When CrNi$_{23}$Sn$_8$ (space group Amm2) is calculated with r2SCAN, the density is 9.63 g/cm³, the energy above the convex hull of competing phases is 24 meV atom⁻¹, the cohesive energy per atom is 4.38 eV per atom and the density of states at the Fermi level is 0.57 per eV per atom.

When a neutral vacancy on the Sb sublattice (VSb) in SbTe$_6$Y$_3$ (space group C2/m) (Sb-rich) is calculated with r2SCAN+rVV10, the formation energy E$_f$ is 2.11 eV.

When Co$_{12}$Li$_2$Ni$_7$ (space group P3m1) is calculated with r2SCAN, the density is 8.24 g/cm³, the energy above the convex hull of competing phases is 39 meV atom⁻¹, the cohesive energy per atom is 4.38 eV per atom and the density of states at the Fermi level is 0.64 per eV per atom.

When the (010) facet of Ba$_3$GaN$_3$ (space group Cmcm) is calculated with r2SCAN, the VBM depth below vacuum is 2.63 eV.